DFT results

Q: What does r²SCAN give for an O atom (bonded to 1 In, 1 Ga and 2 Zn; 2.89 Å from the defect) at interstitial H (charge +1; as a hydroxyl; nearest metals In at 2.5 Å, Ga at 2.6 Å, Ga at 2.7 Å, Zn at 2.7 Å and In at 3.0 Å) in amorphous InGaZnO4 (remark: not checked against measurements; a learned potential made the glass; without the cell's charged background, about 0.2 eV higher per unit of positive charge; with the core hole its sign may differ)?
A: The initial-state O 1s core-level shift (CLS) from the mean O binding energy in the defect-free film is -0.10 eV and the O 1s BE shift (initial state only, same atom, defective minus pristine) is 0.07 eV.

Task: estimate the r2SCAN+rVV10 result for the etch step (*Si)2(*SiH)SiF + HF(g) + NH3(g) → (*Si)2SiF2 + *SiH2 + NH3(g) (HF breaking the Si-Si dimer bond, with NH3 as the proton's relay) on (2×1) Si(100) with H on every dimer atom, one each (surface unit cell of 1.18 nm²) (remark: the saddle covers only a later part of the step).
Answer: zero-point vibrational energy correction to the barrier from the adsorbed state 0.03 eV and zero-point vibrational energy correction to the TS energy, with separated reactants as the zero of energy 0.19 eV